Computed values

formula; space group; system; theory; remark; result
C54-Si2Ti; -; (100) surface plane, 8.4 Å thick layer; PBE; -; average DOS within approximately ±0.2 eV of the Fermi level 0.643 states/eV per atom
MgYTl; P-62m; (10-10) surface, 13.1 Å film; LDA; -; average DOS within approximately ±0.2 eV of the Fermi level 0.653 states/eV per atom
CIY; C2/m; two-dimensional (2D) nanosheet, 2 monolayers; RPBE; -; average DOS within approximately ±0.2 eV of the Fermi level 0.288 states/eV per atom
ordered W0.5Mo0.5Si2; C2/m; -; RPBE; -; average DOS within approximately ±0.2 eV of the Fermi level 0.084 states/eV per atom
auricupride (AuCu3); -; (111) surface plane, 6.5 Å thick layer; PBEsol; doubtful: the k-mesh, or the interpolation on it, may be too coarse; average DOS within approximately ±0.2 eV of the Fermi level 0.506 states/eV per atom
CoMnP; Pnma; (010) surface plane, 6.8 Å thick layer; r2SCAN; -; "average DOS within approximately ±0.2 eV of the Fermi level 0.640 states/eV per atom; spin polarization around the Fermi energy -5.06 %; maximum local spin moment 3.577 μ_B"
B11 AgTi; P4/nmm; (100) surface plane, 5.7 Å thick layer; LDA; doubtful; average DOS within approximately ±0.2 eV of the Fermi level 1.110 states/eV per atom
ordered Zr0.5Ti0.5Si2; Amm2; (010) surface plane, 9.0 Å thick layer; PBE; -; average DOS within approximately ±0.2 eV of the Fermi level 0.500 states/eV per atom
C2InSbTi4; P-6m2; (11-20) surface plane, 6.4 Å thick layer; LDA; -; average DOS within approximately ±0.2 eV of the Fermi level 0.632 states/eV per atom
VPtNi; Pmmm; (110) surface, 4.3 Å film; PBE; -; average DOS within approximately ±0.2 eV of the Fermi level 0.754 states/eV per atom
hcp Y; P63/mmc; (10-10) surface, 6.2 Å film; PBEsol; -; average DOS within approximately ±0.2 eV of the Fermi level 1.516 states/eV per atom
Ti3NbN4; R-3m; (11-20) surface, 7.4 Å film; WC; -; average DOS within approximately ±0.2 eV of the Fermi level 0.515 states/eV per atom